Formula & Case & Method & Remark & C_Q (e²qQ/h) of ¹¹⁵In [MHz] & Quadrupolar asymmetry parameter η$_Q$ \\
\hline
non-crystalline InGaZnO$_4$ formed by cooling at 3 kelvin per picosecond & In atom (neighbours O at 2.00, 2.06 and 2.23 Å; H at 1.83 Å; nearest metal Zn at 3.24 Å; 1.83 Å from the defect) at an O vacancy holding one H (charge +1; as H on metal; the missing O was bonded to 2 In and 1 Zn; nearest metals Zn at 2.1 Å, In at 2.1 Å, In at 2.1 Å, Ga at 3.0 Å and Zn at 3.5 Å) & HSE06 on r²SCAN geometries & such values missed their lab check, which had only other elements; a learned potential made the glass & -364 & 0.74 \\